## C3 Mo1 Nb1 V2 in R3m
r2SCAN meta-GGA results
formation energy: -0.41 eV/atom